Calculated properties

compound  theory  Rh–H bond distance in the adsorbate [Å]  Rh–F bond distance in the adsorbate [Å]
Rh(C2H5)F adsorbate on the Al/Rh-terminated RhAl(110) facet  rev-vdW-DF2  2.01  2.32